Simulation summary

TASK gives interstitial O near the HfO₂/Si(001) interface (0.7 Å into the Si from interface 1, the upper (001) face of Si against HfO2, bonded to 2 Si at charge 0, bonded to 1 Hf + 2 Si at charge -2) (remark: one site in one model; one charge is only metastable; not converged with the cell's size; the same calculation in HSE06 missed its lab check) a transition level above valence band of Si (0/-1) of 2.40 eV.
DFT-HSE06 predicts that interstitial H near the interface of HfSiO4 on Si(001) (3.7 Å into the Si from interface 1, the upper (001) face of Si against HfSiO4, bonded to 2 Si at charge +1, bonded to 1 Si at charge -1) (remark: one site in one model; a metastable level; its depth differs with its charge; this method missed its lab check) has a transition level above valence band of Si (+1/0) of 0.70 eV, a transition level below conduction band of Si (+1/0) of 0.43 eV, a transition level above valence band of amorphous HfSiO4 (+1/0) of 3.49 eV and a transition level below conduction band of amorphous HfSiO4 (+1/0) of 2.40 eV.